orthorhombic HgCd2SeS2 (Cmc21, No. 36), temp. 300 K by r²SCAN+rVV10 → phonon frequency at which cumulative κ_lat reaches 50% of the total 36 1/cm, phonon frequency at which cumulative κ_lat reaches 90% of the total 95 1/cm
FeIn2TeO8 (Cmmm), at 300 K by r²SCAN+U → phonon frequency at which cumulative κ_lat reaches 50% of the total 90 1/cm, phonon frequency at which cumulative κ_lat reaches 90% of the total 207 1/cm
rhombohedral ordered Ba0.8Ca0.2Te (R-3m, No. 166), temp. 600 K by r²SCAN+rVV10 → phonon frequency at which cumulative κ_lat reaches 50% of the total 46 1/cm, phonon frequency at which cumulative κ_lat reaches 90% of the total 84 1/cm
orthorhombic ZnBeTe2 (Pmn21, No. 31), temp. 600 K by r²SCAN+rVV10 → phonon frequency at which cumulative κ_lat reaches 50% of the total 37 1/cm, phonon frequency at which cumulative κ_lat reaches 90% of the total 98 1/cm
monoclinic Tl3Ca2USe6 (C2/m, No. 12), temp. 300 K by r²SCAN+rVV10 → phonon frequency at which cumulative κ_lat reaches 50% of the total 22 1/cm, phonon frequency at which cumulative κ_lat reaches 90% of the total 98 1/cm
orthorhombic KGd2CuSe4 (Cmcm, No. 63), temp. 300 K by r²SCAN+rVV10 → phonon frequency at which cumulative κ_lat reaches 50% of the total 37 1/cm, phonon frequency at which cumulative κ_lat reaches 90% of the total 93 1/cm
tetragonal BaTb2PdO5 (P4/mbm, No. 127), temp. 600 K by r2SCAN → phonon frequency at which cumulative κ_lat reaches 50% of the total 64 1/cm, phonon frequency at which cumulative κ_lat reaches 90% of the total 364 1/cm
orthorhombic Ti3O3N2 (Cmcm, No. 63), temp. 600 K by r2SCAN → phonon frequency at which cumulative κ_lat reaches 50% of the total 84 1/cm, phonon frequency at which cumulative κ_lat reaches 90% of the total 319 1/cm